DFT results

- triclinic RbCdPBr3Cl3 (space group P1): DFT (PBEsol) mass density 3.190 g/cm3, mean nearest-neighbour (NN) spacing 2.468 Å, lattice parameter a 6.883 Å, lattice constant b 6.940 Å, unit-cell parameter c 7.028 Å, avg. NN distance at the P site (6 neighbors) 2.571 Å
- tetragonal Zr3Pt4As4 (space group I-42m): r2SCAN meta-GGA mass density 9.815 g/cm3, mean nearest-neighbour (NN) spacing 2.627 Å, lattice parameter a 6.163 Å, unit-cell parameter c 12.06 Å, mean distance between the As site and its first-shell neighbors 2.784 Å
- tetragonal BeAg2SnTe4 (space group I-42m): r2SCAN meta-GGA mass density 5.841 g/cm3, mean nearest-neighbour (NN) spacing 2.598 Å, lattice parameter a 6.087 Å, unit-cell parameter c 13.10 Å, mean distance between the Te site and its first-shell neighbors 2.486 Å
- trigonal NbZr3Ti2N6 (space group P-3m1): r2SCAN meta-GGA mass density 6.883 g/cm3, mean nearest-neighbour (NN) spacing 2.206 Å, lattice parameter a 3.149 Å, unit-cell parameter c 15.35 Å, avg. NN distance at the Nb site (6 neighbors) 2.228 Å
- rhombohedral MgCdZn5Te7 (space group R3m): HSE06 hybrid DFT mass density 5.271 g/cm3, mean nearest-neighbour (NN) spacing 2.688 Å, lattice parameter a 4.410 Å, unit-cell parameter c 76.12 Å, avg. NN distance at the Te site (4 neighbors) 2.708 Å
- Sr2AlNbO6 (space group Fm-3m), +1% biaxial strain in the (110) plane: r2SCAN meta-GGA mass density 5.425 g/cm3, mean nearest-neighbour (NN) spacing 2.092 Å, minimum first-shell distance around Nb 1.986 Å, longest center-to-vertex distance in the Nb coordination polyhedron 1.995 Å, strain perpendicular to the (110) plane -0.587 %
- hexagonal Ti4PN2S (space group P-6m2): r2SCAN meta-GGA mass density 4.836 g/cm3, mean nearest-neighbour (NN) spacing 2.218 Å, lattice parameter a 3.171 Å, unit-cell parameter c 11.14 Å, avg. NN distance at the P site (6 neighbors) 2.501 Å
- Ca3RhC4 (space group C2/m): r2SCAN meta-GGA mass density 3.510 g/cm3, mean nearest-neighbour (NN) spacing 1.866 Å, lattice parameter a 17.01 Å, lattice constant b 3.746 Å, unit-cell parameter c 4.051 Å, conventional-cell β 96.30 degrees
- tetragonal HfRu2Ti (space group P4/mmm): r2SCAN meta-GGA mass density 11.35 g/cm3, mean nearest-neighbour (NN) spacing 2.731 Å, lattice parameter a 4.452 Å, unit-cell parameter c 3.164 Å, avg. NN distance at the Ti site (8 neighbors) 2.731 Å
- LaPt2Al (space group R-3m): r2SCAN meta-GGA mass density 11.04 g/cm3, mean nearest-neighbour (NN) spacing 2.723 Å, lattice parameter a 4.318 Å, unit-cell parameter c 15.54 Å, avg. NN distance at the Pt site (10 neighbors) 2.892 Å
- TaV2SiC4 (space group P3m1): r2SCAN meta-GGA mass density 6.339 g/cm3, mean nearest-neighbour (NN) spacing 1.947 Å, lattice parameter a 3.188 Å, unit-cell parameter c 10.68 Å, avg. NN distance at the Ta site (4 neighbors) 2.061 Å
- monoclinic FrAgCu2TeSe (space group Cm), (1,1) superlattice: r2SCAN meta-GGA mass density 5.310 g/cm3, mean nearest-neighbour (NN) spacing 2.594 Å, lattice parameter a 9.979 Å, lattice constant b 5.331 Å, unit-cell parameter c 7.814 Å, conventional-cell β 91.06 degrees